At the r2SCAN+rVV10 level, a film of LaMg(100) [Pm-3m] on CaTe(100) [Fm-3m] shows a d_min (film–substrate) of 3.20 Å and a potential step due to the interface dipole of -0.21 eV.
At the r2SCAN+rVV10 level, a film of W5Si3(101) [I4/mcm] on MgTi2O5(001) [Cmcm] (remark: this method failed a lab check: work of separation) shows a work of separation per unit area of 1.97 J/m².
At the r2SCAN with HSE06 band edges level, a VB contact to InAlAs2(110) (remark: this method failed its lab check) shows a barrier height ΦBn of 0.57 eV and a barrier height ΦBp of 0.79 eV.
At the r2SCAN+rVV10 with HSE06 band edges level, Pbcm PbO(100) on Fm-3m BaS(100) shows a valence band lineup (film measured from the substrate) of -0.08 eV and a conduction band lineup (film measured from the substrate) of -0.25 eV.
At the dielectric-dependent PBE0 level, Er0.7Hf0.3O1.65 on a 3C-SiC substrate (remark: a learned potential made the glass; this method failed its lab check; 4f levels left out) shows a theoretical gate dielectric bandgap of 6.021 eV.
According to r2SCAN+rVV10, Fm-3m GdSb(100) on Im-3m Fe(100) has a work of separation per unit area of 1.66 J/m², a d_min (film–substrate) of 2.63 Å and a Φ(film) − Φ(substrate) of 0.28 eV.
According to r2SCAN+rVV10, a film of NdCd(110) [Pm-3m] on BaTiO3(11-20) [R3m] (remark: this method failed a lab check: work of separation) has a work of separation per unit area of 2.28 J/m².
According to r2SCAN+rVV10, a film of TiO(20-1) [C2/m] on AlSb(100) [F-43m] (remark: this method failed a lab check: work of separation) has a work of separation per unit area of 1.53 J/m².
According to DFT-r2SCAN, Bi on AlGaAs2(110) has an interfacial energy per unit area (γ_int) of 0.63 J/m².
According to DFT-r2SCAN, Ni3Ge on 4H-SiC(000-1) has an interfacial energy per unit area (γ_int) of 1.11 J/m².
At the DFT-r2SCAN level, Pt3In on AlP(001) shows an interfacial energy per unit area (γ_int) of 0.08 J/m².
According to r2SCAN+rVV10, a film of W(110) on Pb-ended PbTiO3(100) (remark: this method failed its lab check) has an interface separation energy of 1.29 J/m², a W_adh (upper limit 2 × metal surface energy) of 1.29 J/m² and a θc of 132 °.
At the r2SCAN+rVV10 level, a film of Ni3Sn4(001) [C2/m] on TiGa3(001) [I4/mmm] shows a work of separation per unit area of 2.45 J/m², a d_min (film–substrate) of 2.36 Å and a Φ(film) − Φ(substrate) of 0.10 eV.
According to r2SCAN with hybrid band edges, Sc0.6La0.4O1.5 on a GaN substrate (remark: a learned potential made the glass; this method failed a lab check: barrier for electrons) has a conduction-edge offset (barrier for electrons) of 1.727 eV.
At the r2SCAN+rVV10 level, a film of Ti(0001) on Li2O(110) (remark: this method failed a lab check: a work of adhesion's change between two substrates) shows an interface separation energy of 2.16 J/m², a W_adh (upper limit 2 × metal surface energy) of 2.16 J/m² and a θc of 96 °.
According to DFT-r2SCAN, a Rh2Ge contact to CdSe(0001) has an interfacial energy per unit area (γ_int) of 0.84 J/m².
According to DFT-r2SCAN, a TiIr3 contact to ZnTe(001) has an interfacial energy per unit area (γ_int) of 1.05 J/m².
At the r2SCAN+rVV10 level, a film of LaCd(110) [Pm-3m] on ScAlN2(110) [Pmc21] [wurtzite (10-10)] (remark: this method failed a lab check: work of separation) shows a work of separation per unit area of 1.79 J/m².
According to r2SCAN+rVV10 with HSE06 band edges, an YPt3(110) [Pm-3m]/AlAs(110) [F-43m] Schottky contact (remark: this method failed a lab check: a barrier's change between two metals on one substrate) has a barrier height ΦBn of 1.14 eV and a barrier height ΦBp of 0.84 eV.
According to DFT-r2SCAN, a Lu3Ti gate on ZrO2 (remark: a learned potential made the glass; this method failed a lab check: effective work function on HfO₂) has an effective work function (EWF) of 3.593 eV.
At the r2SCAN with HSE06 band edges level, a LaPt5 contact to CdZnTe2(110) (remark: this method failed its lab check) shows a barrier height ΦBn of 0.49 eV and a barrier height ΦBp of 0.98 eV.
According to r2SCAN+rVV10 with HSE06 band edges, F-43m AlAs(110) on R-3m NiBr2(0001) has a valence band lineup (film measured from the substrate) of 1.37 eV and a conduction band lineup (film measured from the substrate) of 0.07 eV.
At the r2SCAN+rVV10 level, 1L ZrSe2/In(001) shows an energy per unit area to separate the interface into unrelaxed slabs of 0.495 J/m², a vertical separation dz at the interface of 3.005 Å, a work function Φ of the contact of 4.079 eV and a vacuum level shift on adding the 2D layer of 1.014 eV.
According to r2SCAN+rVV10, a film of TiSi2(111) [Fddd] on NbN(10-11) [P-6m2] has a work of separation per unit area of 3.08 J/m², a d_min (film–substrate) of 1.90 Å and a Φ(film) − Φ(substrate) of 0.94 eV.
According to HSE06+SOC, a Hg0.5625Zn0.4375S0.6875Te0.3125/Hg0.375Zn0.125Cd0.5S0.5Se0.5 heterostructure (substrate: InP(001)) has a conduction band lineup (second layer measured from the first layer) of -0.122 eV, a valence band lineup (first layer measured from the second layer) of 0.396 eV, a theoretical Eg(first layer) of 0.798 eV and a theoretical Eg(second layer) of 1.072 eV.
At the r2SCAN with HSE06 band edges level, MoRh3 on 3C-SiC(001) (remark: this method failed its lab check) shows a barrier height ΦBn of 0.76 eV and a barrier height ΦBp of 1.47 eV.
According to HSE06 with r2SCAN's spin-orbit shift, GeS on SnSb2Te4 has a theoretical Eg(bottom layer) of 0.585 eV and a theoretical Eg(top layer) of 2.380 eV.
At the r2SCAN+rVV10 with HSE06 band edges level, a HfSiS(001) [P4/nmm]/CaIn2P2(0001) [P63/mmc] Schottky contact (remark: this method failed a lab check: a barrier's change between two metals on one substrate) shows a barrier height ΦBn of 1.10 eV and a barrier height ΦBp of 0.04 eV.
According to HSE06+SOC, an InP/In0.6875Al0.3125P heterostructure (substrate: InP(001)) has a conduction band lineup (second layer measured from the first layer) of 0.416 eV, a valence band lineup (first layer measured from the second layer) of 0.034 eV, a theoretical Eg(first layer) of 1.384 eV and a theoretical Eg(second layer) of 1.835 eV.
At the DFT-r2SCAN level, an Ag contact to Ge(100) shows an interfacial energy per unit area (γ_int) of 0.86 J/m².
At the DFT-HSE06 level, Ge(001)/NiGe(001) heterointerface with P atoms occupying Ge sites (1.03×10¹⁴ per cm²) (remark: the Fermi level reaches a band edge; an idealized interface; the same calculation in r2SCAN failed its lab check) shows a barrier height for electrons (ΦB,n) of 0.70 eV and a barrier height for hole injection from the contact of 0.04 eV.
At the DFT-r2SCAN level, Au3Zn on AlGaN2(10-10) shows an interfacial energy per unit area (γ_int) of 1.31 J/m².